DD-RSH-CAM run on HfO4Si in I4_1/amd, substitutional Ir impurity at the Si site finished: emission FWHM at 300 K for hole capture in charge state -1 = 0.68 eV
a mean-field microkinetic model on rev-vdW-DF2 (worse than guessing on published processes) run on AB-type thermal ALD of PtSi (A = Pt(acac)2, B = SiH2Cl2) on Si-terminated PtSi(011) (cell axes b < a < c), doses: 10 Pa for 2 s then 100 Pa for 10 s, with 5 s purges, acac: acetylacetonate (remark: this model missed its lab check; the model has no sink for the precursor's carbon, so any that stays limits growth; some by-products' volatility is assumed; saturation is unsure, as dense layers rebuild the surface; no growth of PtSi, with solid SiO2 favoured; that may be false, as this functional puts deposition too far uphill) finished: net GPC (Pt, 400 °C) = 0.028 atoms/nm², net GPC (Si, 400 °C) = 0.028 atoms/nm²
DD-PBE0 on HSE06 geometries run on beta-Ga2O3 in C2/m, C on O's site next to Mg on Ga's site, charge +2, spin 1/2, on the O site with 3 Ga at a mean 1.91 Å and the Ga site with 6 O at a mean 2.00 Å, about C1 symmetry, nucleus: Ga with 5 O at 1.88 to 2.05 Å, 2.49 Å from the atom with the most spin finished: C_Q(⁶⁹Ga) = 26.2 MHz, integrated spin magnetization in the atom's Voronoi volume = 0.026 electrons
r²SCAN+rVV10 run on single F adatom on the Nb(100) surface finished: shortest adatom–Nb bond length at the saddle point of the hop with the lowest activation energy = 1.94 angstrom, transition-state height above the clean surface's topmost atom, for the lowest-barrier hop = 1.99 angstrom, Bader charge at the saddle point of the lowest-barrier hop = -0.75 e, magnitude of the Hirshfeld atomic spin population N↑ − N↓ of the adatom at the easiest hop's saddle point = 0.00 μB
ωB97M-V/SMD//B3LYP-D4 run on hydrolytic cleavage of the germanium–oxygen bond of the GeO2 model compound Ge(OH)3-OGe(OH)3 by H3O⁺ in aqueous acid, without additional explicit water molecules, etchant 1 mol L⁻¹, associative route (remark: this method missed its lab check; with so few waters the barrier may be far off) finished: gas-phase electronic term ΔE‡_gas of the Gibbs energy of activation at 25 °C = 16.5 kJ mol⁻¹, continuum solvation contribution to ΔG‡ at 25 °C = 37.0 kJ mol⁻¹, zero-point correction to the Gibbs free energy barrier at 25 °C = 0.9 kJ mol⁻¹, thermal enthalpy component of the free energy barrier at 25 °C = -1.4 kJ mol⁻¹, contribution of the entropy of activation to ΔG‡ at 25 °C (−TΔS‡) = 3.6 kJ mol⁻¹
r2SCAN run on non-crystalline In–Ga–Zn oxide with [In]:[Ga]:[Zn] = 1:3:6, 11 O atoms (those within 4 Å of the defect) at interstitial H (charge -1; as H on metal; nearest metals Zn at 1.7 Å, Zn at 1.7 Å, Ga at 2.9 Å, Zn at 3.1 Å and Ga at 3.4 Å) (remark: not checked against measurements; a learned potential made the glass; usually not the lowest form at this charge; without the cell's charged background, about 0.2 eV higher per unit of positive charge) finished: average defect-induced change in the initial-state O 1s binding energy of the same atoms = -0.06 eV
r²SCAN+rVV10 run on clean GaAs(110), reaction H2S(g) → SH* + H* (dissociative adsorption; SH goes to the Ga atom and H to the As atom) at two bonded surface atoms (bare Ga and bare As), 1.35 nm² cell (remark: not checked against measurements) finished: adsorption energy of the reactant before it reacts (negative values mean binding) = -0.86 eV, energy change on going from the separated reactants to the product = -0.95 eV
r2SCAN run on InGaZnO4:Pb (R3m) at a doping concentration of 7.7×10²⁰ cm⁻³ (6.25% of Zn replaced), host crystal with unmixed Ga and Zn layers at its undoped r2SCAN lattice constants, regularly spaced neutral dopants on sites with mirror symmetry only, without spin-orbit effects (remark: not checked against measurements; one dopant per cell can't show mixed charge states) finished: number of delocalized host-band carriers per dopant atom = 0.00
r²SCAN+rVV10 run on hydroxylated α-cristobalite SiO2(101) (single silanols, 4.9 OH/nm²), band of the bend of CH bonded to two C and Ir (the 2nd highest in wavenumber of 8 such; 2 modes per cell) at the reacting site after the step O-H* + Ir(EtCp)(cod) → O-Ir(cod)* + EtCpH (cod = 1,5-cyclooctadiene), A_cell = 1.6 nm² (remark: the product may have lower forms) finished: relative weight of the specified vibration in the band = 74 %
r²SCAN+rVV10 run on surface-hydroxylated α-Al2O3(0001) with bridge-bonded OH at an areal density of 15.3 nm⁻², band of the antisymmetric Al-O stretch of O bonded to two Al and Hf (mixed with the skeletal bend at Al bonded to six O; antisymmetric Al-O stretch of OH bonded to two Al; one mode per cell) at the reacting site after the step O-H* + Hf(OMe)4 → O-Hf(OMe)3* + MeOH, A_cell = 1.4 nm² (remark: the product may have lower forms; less sure, as it couples to atoms that were held) finished: relative weight of the specified vibration in the band = 19 %
optB88-vdW//rev-vdW-DF2 run on Al(C2H5)2Cl(ads) → Al(C2H5)2(ads) + Cl(ads) on Al/Cu-terminated θ-CuAl2(101) (remark: the same calculation in rev-vdW-DF2 missed its lab check; the top lies below the separated reactants or products) finished: forward barrier E_a,fwd, referenced to the adsorbed reactant = 0.12 eV, TS energy vs. gas-phase reactant = -1.41 eV
LAK on r²SCAN geometries run on amorphous In-Ga-O with In:Ga = 1:1, In atom (bonded to 5 O and 1 H; to 6 O without the defect; 2.05 Å from the defect) at an O vacancy holding one H (charge +1; as H on metal; the missing O was bonded to 2 In and 2 Ga; nearest metals Ga at 1.6 Å, In at 2.2 Å, In at 2.3 Å, Ga at 2.6 Å and Ga at 3.6 Å) (remark: such values missed their lab check, which had only other elements; a learned potential made the glass) finished: ¹¹⁵In NMR quadrupolar coupling parameter C_Q = -242 MHz
r²SCAN+rVV10 run on Si(110) with adsorbed H covering the rest of the surface, band of the bend of SiH bonded to three Si (4 modes per cell) at the reacting site after the step Br* + H* → HBr(g) (at two bonded surface atoms (Ge-Br and Ge-H)), A_cell = 1.3 nm² (remark: not checked against measurements; the product may have lower forms) finished: infrared intensity I_⊥ (per cell, field perpendicular to the surface plane) = 1.8 km/mol
LDA run on 8-formula-unit perovskite SrTiO3 cell containing 1 Bi and 1 Na in place of Sr atoms, most stable configuration found, relaxed to zero stress, Pmm2, a_pc ≤ b_pc ≤ c_pc (remark: the same calculation in PBEsol on the r2SCAN+rVV10 structure missed its lab check; functionals give different space groups) finished: high-frequency dielectric constant along a = 6.63, high-frequency relative permittivity ε_∞ in the b direction = 6.41, ε_∞ (E ∥ c) = 6.06
PBE0-D3(BJ)/SMD//B3LYP-D4 run on the aqueous oxidation of the Si-Si bond of Si(SiH3)(OH)2-SiH3 (a cluster model of silicon) by H2SO5, 3 further explicit waters, etchant at 1 mol/L, its parts already together, one-step oxidation (remark: this method missed its lab check) finished: G_TS − G_reactants (separated reactants) for making 2 Si-O bonds, breaking Si-Si and O-O and transferring 2 H, at 25 °C = 86.4 kJ mol⁻¹
rev-vdW-DF2 run on the reaction SiOC(CF3)(CHC(CF3)(O))* → hfac* + Si* on Rh(100), hfac: hexafluoroacetylacetonate (remark: the barrier may be too low, as DFT didn't follow the whole path) finished: O-Si bond length in the transition state (breaking bond) = 2.29 angstrom, rigid-slab imaginary frequency at the first-order saddle point, given as a positive number = 45 cm-1, net Bader charge of the adsorbate at the transition state = -0.14 e, ZPVE correction to the forward barrier height = -0.05 eV